WSiC2 in P63mc; MACE-MPA-0 (machine-learned potential); formation energy per atom: 0.2 eV per atom
Zr2CS MAX phase, neutral C monovacancy (VC), 32-atom supercell, referenced to the pure elements; PET-OMAD-S (machine-learned potential); defect formation energy: 2.5 eV
clinopyroxene MgGeO3(001) surface in C2/c, monoclinic, 10.3 Å thick; LDA (remark: doubtful: it includes the strain energy of another functional's geometry); surface energy σ: 1.5 J m-2
NiCo(11-20) surface in R-3m, rhombohedral, 7.3 Å thick; LDA (remark: doubtful: it includes the strain energy of another functional's geometry); surface energy σ: 3.3 J m-2